* monoclinic Al<sub>4</sub>N<sub>3</sub>P in Pm, no. 6, Sb dopant on a P site (SbP), substituted fraction x = 1/4: DD-r2SCANH calculated ε(lowest unoccupied) − ε(highest occupied) 1.143 eV